First-principles data

compound, space group, system, functional, remark, result
bare Ru(0001), -, "reaction Ti(NMe2)4 → C8H23N4Ti* + H* (by C-H scission; Ti(NMe2)4 = tetrakis(dimethylamido)titanium) at a full inhibitor layer of butanethiol (bound by BuSH → C4H9S* + ½ H2; 5.7 per nm²), less one molecule per cell,, 1.57 nm² cell, gas at 10 Pa", transition-state theory on optB88-vdW//r2SCAN+rVV10, "not checked against measurements; a product has no bond to the surface, and might desorb; an unconfirmed saddle; assumes that the H is carried off; with estimated vibrations", "log10 of the net rate per site in s⁻¹ at 150 °C, ignoring competing reactions -21.9; log10 of the net rate per site in s⁻¹ at 250 °C, ignoring competing reactions -19.0; log10 of the net rate per site in s⁻¹ at 350 °C, ignoring competing reactions -17.0"
amorphous In-Ga oxide (In:Ga = 1:1), -, "O atom (neighbours In at 2.09 Å (which has 6 O), In at 2.11 Å (6 O), In at 2.24 Å (5 O), In at 2.26 Å (6 O); 3.19 Å from the defect) at an O vacancy (charge +2; the missing O was bonded to 1 In and 2 Ga; nearest metals Ga at 1.9 Å, In at 2.5 Å, Ga at 2.7 Å, In at 3.4 Å and Ga at 3.5 Å)", LAK ΔSCF on r2SCAN geometries, "not checked against measurements; a learned potential made the glass; includes a lasting rearrangement of the glass; without the cell's charged background, about 0.2 eV higher per unit of positive charge", oxygen 1s core-level binding energy minus its mean value in the film without defects 0.08 eV
clean W(110), -, "reaction HfCl4 → HfCl3* + Cl* at a full inhibitor layer of trimethoxy(propyl)silane (bound by Si(nPr)(OMe)3 → SiC5H13O2* + CH2O* + ½ H2; 2.0 per nm²), 10 Pa gas pressure, 1.48 nm² cell", transition-state theory on optB88-vdW//r2SCAN+rVV10, "not checked against measurements; a lower path may exist; from a constrained structure, not a true saddle; the inhibitors move aside, over an unknown barrier; the top may be a constrained point on the way into the layer; with estimated vibrations", "activation energy of the reaction from the adsorbed state, from the local Arrhenius slope at 250 °C 1.48 eV; log10(k/s⁻¹) from the adsorbed state at 250 °C -0.9; log10(k_rev/s⁻¹) at 250 °C 5.3; lg(r_f / s⁻¹) per site, reverse reaction excluded, T = 250 °C -0.9"
zinc-blende SiC, -, "Er at the Si position, 1E20 defects/cc, defect charge -1, free-carrier scattering off", r2SCAN + T-matrix and Boltzmann transport, this method missed its lab check on dopants that give free carriers; the defect's scattering is probably a little low, lattice thermal conductivity κ_L at 300 K including only the force-constant perturbation of the defect 256 W m⁻¹ K⁻¹
the reaction Ta(NH2)Br3* → TaBr3* + NH2* on N-terminated ε-TaN(10-11), -, -, RPBE//rev-vdW-DF2, an earlier saddle may be higher; further bonds break past the saddle, activation energy from the adsorbed reactant 0.44 eV
C6H6 adsorbed on the Mo(111) surface, -, -, optB88-vdW//rev-vdW-DF2, the same calculation in rev-vdW-DF2 missed its lab check, E_ads (negative if bound) -1.79 eV; ΔE_form (ref. CH4(g) and H2(g)) 4.49 eV
YMg4Cu, Cmmm, r2SCAN-optimized geometry with lattice parameters c < a < b, LAK, -, average Fermi velocity 5.46 ×10⁵ m/s
gaseous ZnHI, -, name: hydridoiodozinc, r2SCAN-D4//ωB97X-D3(BJ), "not checked against measurements; probably a little low, as the bonds to iodine come out too short", anion vertical electron detachment energy (VEDE) 1.62 eV
NaPd3O4, Pm-3n, relaxed using the r2SCAN functional, r2SCAN with spin–orbit coupling, -, average Fermi velocity 3.53 ×10⁵ m/s
"thermal ALD of RuSi on Ru/Si-terminated CsCl-type RuSi(110) from Ru(acac)2(CO)2, then SiHCl3, then H2", -, "doses: 10 Pa for 2 s then 100 Pa for 10 s then 100 Pa for 10 s, with 5 s purges, acac: acetylacetonate", a mean-field microkinetic model on r2SCAN+rVV10//rev-vdW-DF2 (worse than guessing on published processes), "this model missed its lab check; the model has no sink for the precursor's carbon, so any that stays limits growth; some by-products' volatility is assumed; saturation is unsure, as dense layers rebuild the surface; no growth of RuSi, with solid SiO2 favoured; that may be false, as this functional puts deposition too far uphill; not yet steady", net Ru deposition per ALD cycle at 100 °C 0.0056 atoms/nm²; net Si deposition per ALD cycle at 100 °C 0.0060 atoms/nm²
aqueous cleavage of the Si-Si bond of SiH3-SiH3 (a cluster model of silicon) by HF with H3O⁺, -, "adduct-free direct pathway, 1 M etchant as a preformed complex, 3 added explicit waters", ωB97M-V/C-PCM//B3LYP-D4, this method missed its lab check; the change with temperature is unreliable, log10 of the per-bond transition state theory rate in s⁻¹ at 80 °C with 1 M preformed etchant complex -11.5
Ge–Ge bond scission in the Ge model cluster Ge(GeH3)2(OH)–GeH3 by F⁻(aq), -, "direct reaction in 1 M etchant without forming an adduct, 3 extra explicit solvent waters", ωB97M-V/C-PCM//B3LYP-D4, this method missed its lab check, "ΔG of the reactant complex vs. separated reactants (25 °C) 28.9 kJ mol⁻¹; Gibbs free energy of the intermediate (bond cleaved, new group on the central atom) relative to the separated reactants at 25 °C 98.7 kJ mol⁻¹; ΔG‡(TS2, H transfer) measured from the separated reactants at 25 °C 123.1 kJ mol⁻¹; product-complex free energy at 25 °C, referenced to the free reactants 56.1 kJ mol⁻¹"
gaseous VCl3(NCO)⁻, -, "triplet, anion of: trichloro(isocyanato)vanadium", ωB97X-D3(BJ), -, Hirshfeld partial charge on vanadium 0.32 e; q_Hirshfeld per Cl atom -0.30 e; Hirshfeld charge on the isocyanato ligand -0.43 e; spin population (Hirshfeld) of the vanadium atom 1.79; unpaired spin population on each chlorine from Hirshfeld analysis 0.05; Hirshfeld spin population on the isocyanato ligand 0.07
gas-phase addition of HCl to MoO2I2 to form MoO(OH)ClI2, -, -, transition-state theory with Eckart tunneling on ωB97M-V//ωB97X-D3(BJ), "not checked against measurements; part of the path wasn't followed, so the barrier may be higher; may be far slower at low pressure", log10 of the high-pressure-limit rate constant (cm³ molecule⁻¹ s⁻¹) at 100 °C -22.2; log10 of the high-pressure-limit rate constant (cm³ molecule⁻¹ s⁻¹) at 200 °C -20.4; log10 of the high-pressure-limit rate constant (cm³ molecule⁻¹ s⁻¹) at 300 °C -19.1; log10 of the high-pressure-limit rate constant (cm³ molecule⁻¹ s⁻¹) at 400 °C -18.3
free-standing (100) slab of polar orthorhombic (Pca21) Hf0.5Zr0.5O2 with 3 cation layers, -, "bulk P_s along c, interleaved Hf and Zr atomic layers, nothing adsorbed, faces named from the direction of P_s as cut", LDA on r2SCAN+rVV10 geometries, "not checked against measurements; the film left that phase as it relaxed, and what it became depends on the search", slab energy in excess of the bulk crystal divided by the total area of both surfaces 1.714 J/m²; relative energy with the bulk monoclinic (P21/c) phase set to zero 952.5 meV per cation; E_vac at the face with positive polarisation charge referenced to E_vac at the face with negative polarisation charge 0.00 eV
clean Cu(111), -, "reaction SiH3(NiPr2) → C6H16NSi* + H* (by C-H scission; SiH3(NiPr2) = (diisopropylamino)silane), cell footprint 0.88 nm²", optB88-vdW//r2SCAN+rVV10, r2SCAN+rVV10 missed its lab check on barriers, surface reaction barrier starting from the adsorbed state 1.14 eV; energy of the transition state with respect to the separated reactants 0.43 eV
"hydroxylated monoclinic ZrO2(-111), with 4.5 bridging OH per nm²", -, "(1-ethyl-1,4-cyclohexadiene)(ethylbenzene)ruthenium adsorbed, 1.33 nm² cell", rev-vdW-DF2//r2SCAN+rVV10, not checked against measurements, "energy of molecular adsorption, with negative values meaning bound -0.88 eV"
gas-phase dissociation Zn(OSiMe3) → Zn + OSiMe3, -, -, PBE0-D3(BJ)//ωB97X-D3(BJ), not checked against measurements, bond dissociation energy at 0 K 1.94 eV
bare Si(100) in the p(2×2) buckled-dimer reconstruction, -, "C atom (in C3H8N; bonded to 2 H, N and C) of the adsorbed product of the step Hf(NEtMe)4 → Hf(NEtMe)3* + NEtMe*, adsorbed at a surface density of 0.85 × 10¹⁴ per cm²", PBEsol ΔSCF on r2SCAN+rVV10 geometries, not checked against measurements; the product may have lower forms, "C 1s core-level shift with respect to C bound to 2 H, N and C in gaseous TEMAH -0.48 eV"
gaseous [ZrBr4]2, -, -, PBE0-D3(BJ), -, "r_min(Zr–Br), centre to ligand 2.452 Å; maximum centre–ligand Zr–Br bond distance 2.786 Å; intrinsic atomic orbital charge on the central Zr 1.06 e; QTAIM atomic charge q(Zr) at the central atom 2.23 e; separation of the two central atoms 4.129 Å"
bare AlN(10-10), -, "surface Al atom (bonded to 3 N, and to F of the adsorbate; 0.1 Å below the adsorbate-free surface's top heavy atom; one of 2 alike) beside reacted SiF4 (split into F3Si (on Al and N) and F (on Al)), coverage 1.08 per nm²", r2SCAN on r2SCAN+rVV10 geometries, other products may be lower, initial-state Bader charge of Al (no core hole) 2.41 e; Bader charge of Al with the core hole (hole charge included) 2.72 e; spread of the Al 2p3/2 initial-state shifts across like atoms (highest minus lowest) 0.17 eV
bare Ge(100) in the p(2×2) buckled-dimer reconstruction, -, "surface Ge atom (bonded to 4 Ge, and to Mo of the adsorbate; 1.8 Å below the adsorbate-free surface's top heavy atom) beside the adsorbed product of the step MoO2Cl2 → MoO2Cl* + Cl*, adsorbed at a surface density of 0.78 × 10¹⁴ per cm²", PBEsol ΔSCF on r2SCAN+rVV10 geometries, "its lab check passed, but had no case like this; a 3p hole stands in for the 3d one; the product may have lower forms", "Ge 3d5/2 BE (vs. E_vac of the adsorbate-free surface, one-point calibration to experiment) 33.80 eV; Ge 3d5/2 CLS relative to the substrate component -0.02 eV"
amorphous Ru70Ta30, -, equal spin-up and spin-down densities imposed, RPBE on rescaled r2SCAN cells, not checked against measurements; a learned potential made the glass, mass per unit volume 13.20 g/cc
rutile TiO2 with 1 Si for Ti in 16 formula units, -, "stress-free, space group Fmm2", DFT (PBEsol), not checked against measurements, lowest zone-center optical phonon frequency of the 48-atom cell without LO-TO splitting 48 cm-1; highest zone-centre optical phonon frequency in the 48-atom cell without LO-TO splitting 807 cm-1
regular Al–O bond near the amorphous Al2O3/bixbyite In2O3(001) heterojunction, -, "2.0 Å into the amorphous Al2O3 from interface 2, total charge 0, reaction: Al-O + H2 → Al-H + H-O", r2SCAN + harmonic transition-state theory, "one path at one site in one model; may include a change elsewhere in the stack; an end point may not be fully relaxed; only H's modes are counted, with one too many at the saddle; no tunnelling; not checked against measurements", "k_r,H/k_r,D at 125 °C 2.4; k_r,H/k_r,D at 400 °C 1.6"
gas-phase reaction TiCl2(NMe2)2 → TiCl2(NMe2) + NMe2, -, -, a collision-limit estimate on PBE0-D3(BJ), not checked against measurements, log10 of the upper limit to the high-pressure-limit rate constant (s⁻¹) at 200 °C -13.1; log10 of the upper limit to the high-pressure-limit rate constant (s⁻¹) at 300 °C -7.5; log10 of the upper limit to the high-pressure-limit rate constant (s⁻¹) at 400 °C -3.5
gas-phase reaction HfF4(CO) → HfF4 + CO, -, -, CCSD(T)//PBE0-D3(BJ), not checked against measurements, bond dissociation enthalpy (BDE) at 298 K 27.3 kJ mol⁻¹
Mo3Si, Pm-3n, "antisite mixing between the sublattices, chemical long-range order 0.75 on a scale from 0 for random to 1 for ordered", DFT (PBEsol), -, minimum Si–Si nearest-neighbor distance 2.52 Å; smallest separation between any silicon atom and its nearest molybdenum neighbour 2.37 Å; minimum Mo–Mo nearest-neighbor distance 2.39 Å
amorphous Ta2O5 with 4.7 OH per nm², -, "reaction HfCpCl3 → Hf(C5H5)Cl2* + Cl* (HfCpCl3 = trichloro(cyclopentadienyl)hafnium), 1.27 nm² cell", r2SCAN+rVV10, this method missed its lab check on barriers; one patch of a glass that a learned potential made; the saddle may be that of another motion; the slab has a lower form, energy of the transition state with respect to the separated reactants -1.05 eV
pair of neutral Ar and Ru atoms in vacuum, -, "state: lowest found, energy reference: free atoms", scalar-relativistic LDA, not checked against measurements, interaction potential at an internuclear distance of 3.25 Å -0.088 eV
gaseous PF2, -, name: phosphorus difluoride, ωB97M-V//ωB97X-D3(BJ), -, P 3p character of the excess-electron orbital in the relaxed anion 86 %; F 2p character of the excess-electron orbital in the relaxed anion 11 %; root-mean-square (RMS) radius of the orbital occupied by the extra electron in the geometry-optimized anion 1.7 Å
Nb in place of Ti at the head-to-tail 90° domain wall on (101) in tetragonal PbTiO3, -, "charge +1, defect at (0.5, 0.5, 0.5) of the non-polar parent's cell, one defect per 89 Å² of wall", r2SCAN+rVV10, -, distance from Nb to its nearest bonded neighbour at the lowest-energy domain-wall site 1.86 Å; net Bader charge of Nb at its preferred position at the wall 2.83 e; shortest Nb bond length in the preferred domain 1.83 Å; Bader atomic charge of Nb in the domain where it is most stable 2.82 e